crystal	system	functional	remark	Bader charge of the reacting Ru atom at the transition state [e]	Bader charge of the reacting C atom at the transition state [e]	Bader charge of the reacting H atom at the transition state [e]
clean Ru(0001)	reaction Ru(chd)(CO)3 → C9H7O3Ru* + H* (by C-H scission; Ru(chd)(CO)3 = tricarbonyl(1,3-cyclohexadiene)ruthenium) at a full inhibitor layer of butanal (bound by butanal → C4H7O* + ½ H2; 3.8 per nm²), slab cell with a surface area of 1.57 nm²	r²SCAN+rVV10	the inhibitors move aside, over an unknown barrier	0.08	-0.10	-0.12